At the rev-vdW-DF2 level, the reaction Ta(CH3)3Cl2* + AlH(CH3)2* → Ta(CH3)3Cl* + AlH(CH3)2Cl* on Al-terminated Al3Ta(110) (remark: DFT didn't follow the whole path) shows a transition-state Ta–Cl bond length for the bond being broken of 2.31 angstrom, a Cl-Al separation at the saddle point for the nascent bond of 3.99 angstrom, an imaginary frequency of the transition state (magnitude, rigid slab) of 64 cm⁻¹, a transition-state net Bader charge of the adsorbate of -0.93 e and a ZPVE correction to the forward barrier height of -0.02 eV.

According to rev-vdW-DF2, splitting of chemisorbed TaCl2 into adsorbed TaCl and a chlorine adatom on Si-terminated TaSi2(10-12) has a transition-state Ta–Cl bond length for the bond being broken of 3.23 angstrom, an imaginary frequency of the transition state (magnitude, rigid slab) of 27 cm⁻¹, a transition-state net Bader charge of the adsorbate of -0.12 e and a ZPVE correction to the forward barrier height of -0.01 eV.